Task: estimate the r²SCAN+D3(BJ)-ATM result for a neutral Ca vacancy in BaCaSbBr (R-3m) (32-atom cell, from the pure elements) (remark: doubtful: it includes the strain energy of another functional's geometry).
Answer: formation energy E_f 4.36 eV

Q: What does HSE06 give for a N_O center (site 6 of 6) in SrO6Br2 (No. 9) (1 in 24) (remark: doubtful: it includes the strain energy of another functional's geometry)?
A: The energy of substitution is 4.59 eV.